DFT results

GeSi3 (space group #59) (biaxial ε∥ = +1.5%, (001) plane) was studied in MACE-MPA-0 (machine-learned potential), where its energy relative to the unstrained structure equals 3.610 meV/atom and its avg. in-plane stress (+ = tension) equals 1.812 GPa.
In2NP (space group #156) (biaxial ε∥ = +1.5%, (0001) plane) was studied in HSEsol, where its energy relative to the unstrained structure equals 4.760 meV/atom and its avg. in-plane stress (+ = tension) equals 2.487 GPa.
alpha-cristobalite GeO2 (space group P41212) (-0.5% biaxial strain in the (100) plane) was studied in DFT (PBEsol), where its energy relative to the unstrained structure equals 0.114 meV/atom and its avg. in-plane stress (+ = tension) equals -0.246 GPa.
Ag2S4SiZn (space group #7) (-2% strain applied along the [001] axis) was studied in r²SCAN+D3(BJ), where its energy relative to the unstrained structure equals 1.300 meV/atom and its uniaxial normal stress (compression negative) equals -0.988 GPa.
Within r2SCAN meta-GGA, Al3Ga3InP4Sb3 (space group #8) (+3% biaxial strain in (001), no Poisson relaxation) is found to have an energy relative to the unstrained structure of 20.76 meV/atom and an avg. in-plane stress (+ = tension) of 4.238 GPa.
Within r2SCAN meta-GGA, LuAuGe (space group P63mc) (-2% uniaxial strain along [1-100]) is found to have an energy relative to the unstrained structure of 3.001 meV/atom and a uniaxial normal stress (compression negative) of -2.421 GPa.
Within PET-OMAD-S (machine-learned potential), CoGe (space group Pnma) (-1% biaxial strain in the (010) plane) is found to have an energy relative to the unstrained structure of 0.807 meV/atom and an avg. in-plane stress (+ = tension) of -1.008 GPa.
Within DFT-LDA, AsCuNa2 (space group #63) (+2% strain applied along the [001] axis) is found to have an energy relative to the unstrained structure of 1.400 meV/atom and a uniaxial normal stress (compression negative) of 1.116 GPa.
Within r²SCAN+D3(BJ)-ATM, Sr3Ca3SnS8 (space group R-3m) (+1.5% uniaxial strain along [11-20]) is found to have an energy relative to the unstrained structure of 1.327 meV/atom and a uniaxial normal stress (compression negative) of 1.089 GPa.
BGa3P4 (space group #115) (biaxial ε∥ = +0.75%, (001) plane) was studied in r2SCAN meta-GGA, where its energy relative to the unstrained structure equals 1.149 meV/atom and its avg. in-plane stress (+ = tension) equals 1.345 GPa.
Within DFT-LDA, CdLiPTe4 (space group #82) (-1.6% strain applied along the [110] axis) is found to have an energy relative to the unstrained structure of 0.351 meV/atom and a uniaxial normal stress (compression negative) of -0.222 GPa.
Within PET-OMAD-S (machine-learned potential), FeGa5Hf (space group #123) (-3.6% strain applied along the [100] axis) is found to have an energy relative to the unstrained structure of 10.30 meV/atom and a uniaxial normal stress (compression negative) of -6.163 GPa.
Within BEEF-vdW, Ca3S4Sr (space group #123) (-0.75% strain applied along the [110] axis) is found to have an energy relative to the unstrained structure of 0.528 meV/atom and a uniaxial normal stress (compression negative) of -0.835 GPa.
Within r2SCAN meta-GGA, Li2NbO6Ta (space group #38) (biaxial ε∥ = +1%, (001) plane) is found to have an energy relative to the unstrained structure of 1.256 meV/atom and an avg. in-plane stress (+ = tension) of 1.436 GPa.
Within r2SCAN meta-GGA, zinc-blende BeS (space group F-43m) (-1% uniaxial strain along [001]) is found to have an energy relative to the unstrained structure of 0.595 meV/atom and a uniaxial normal stress (compression negative) of -1.254 GPa.
beta-Sn (space group I41/amd) (+1.5% uniaxial strain along [100]) was studied in GFN1-xTB (tight binding) (remark: doubtful), where its energy relative to the unstrained structure equals -129.7 meV/atom and its uniaxial normal stress (compression negative) equals -9.651 GPa.
Within DFT-LDA, Mg5Se2Te3 (space group I-4m2) (+1.6% uniaxial strain along [001], other dimensions held) is found to have an energy relative to the unstrained structure of 1.235 meV/atom and a uniaxial normal stress (compression negative) of 0.804 GPa.
Within r2SCAN meta-GGA, anatase HfO2 (space group #141) (uniaxial strain ∥ [001]: +2%, transverse dimensions constant) is found to have an energy relative to the unstrained structure of 3.876 meV/atom and a uniaxial normal stress (compression negative) of 4.807 GPa.
Within PET-OMat-S (machine-learned potential), Ge5SiSn2 (space group #156) (+3% strain applied along the [0001] axis) is found to have an energy relative to the unstrained structure of 7.565 meV/atom and a uniaxial normal stress (compression negative) of 3.003 GPa.
Within DFT-LDA, 2H-S2Sn (space group #164) (+1.6% biaxial strain in (10-10), no Poisson relaxation) is found to have an energy relative to the unstrained structure of 2.859 meV/atom and an avg. in-plane stress (+ = tension) of 1.415 GPa.
Within PET-OMat-S+D3(BJ) (machine-learned potential), Li2ClI (space group I-42d) (-3% biaxial strain in the (001) plane) is found to have an energy relative to the unstrained structure of 3.398 meV/atom and an avg. in-plane stress (+ = tension) of -0.722 GPa.
Within MACE-MPA-0 (machine-learned potential), AuGaTe2 (space group #122) (+3.6% strain applied along the [110] axis) is found to have an energy relative to the unstrained structure of 5.001 meV/atom and a uniaxial normal stress (compression negative) of 1.426 GPa.
Within DFT (PBEsol), monoclinic Cu2SiS3 (space group Cc) (+3% biaxial strain in the (001) plane) is found to have an energy relative to the unstrained structure of 16.70 meV/atom and an avg. in-plane stress (+ = tension) of 5.045 GPa.
h-BN (space group #194) ([1-100], [0001] shear strain component = +3%) was studied in rev-vdW-DF2, where its energy relative to the unstrained structure equals 0.136 meV/atom and its τ_shear equals 0.172 GPa.